Computed values

Crystal, Case, Method, Remark, Total ionisation cross section σ_ion for 50 eV electrons [Å²], Total ionisation cross section σ_ion for 70 eV electrons [Å²], Total ionisation cross section σ_ion for 100 eV electrons [Å²], Total ionisation cross section σ_ion for 200 eV electrons [Å²], Total ionisation cross section σ_ion for 500 eV electrons [Å²], Total ionisation cross section σ_ion for 1000 eV electrons [Å²]
gaseous As(NMe2)2, name: bis(dimethylamido)arsenic, binary-encounter-Bethe (BEB) theory on Hartree-Fock orbitals with an ωB97M-V threshold, not checked against measurements, 18.3, 19.3, 18.7, 14.7, 8.56, 5.17
gaseous Sn(NH2), name: amidotin, binary-encounter-Bethe (BEB) theory on Hartree-Fock orbitals with an ωB97M-V threshold, not checked against measurements, 7.53, 7.38, 6.77, 4.98, 2.77, 1.64
gaseous Mn(CO)3, name: tricarbonylmanganese, binary-encounter-Bethe (BEB) theory on Hartree-Fock orbitals with an ωB97M-V threshold, not checked against measurements; Hartree-Fock's electronic state may differ from DFT's, 9.41, 10.5, 10.9, 9.48, 6.07, 3.82
gaseous Al(EtCp), name: (ethylcyclopentadienyl)aluminium, binary-encounter-Bethe (BEB) theory on Hartree-Fock orbitals with an ωB97M-V threshold, not checked against measurements, 18.6, 19.2, 18.3, 14.1, 8.14, 4.90